Simulation summary

Q: What does r2SCAN+rVV10//rev-vdW-DF2 give for the reaction Al(N(CH3)3)* → Al* + N(CH3)3* on Rh(111) precovered with 9.9 AlCl per nm² (surface cell area 1.01 nm²) (remark: the same calculation in rev-vdW-DF2 missed its lab check on clean surfaces' barriers; the saddle has no imaginary mode on a rigid slab; the surface itself rearranges; the layer rearranges into a higher form than its reference, and a lower one may exist; the slab's lower magnetic state isn't used; it binds differently on the clean surface)?
A: The ΔΔE_TS (covered − clean, each vs. gas phase) is 1.65 eV.

Task: estimate the rev-vdW-DF2 result for HCHO_ads → HCO_ads + H_ads on silicon-terminated Mo3Si(110) (remark: this method missed its lab check).
Answer: ETS − EIS, with the adsorbed reactant as initial state 0.58 eV and Ea,app (from the gas-phase reactant) -0.72 eV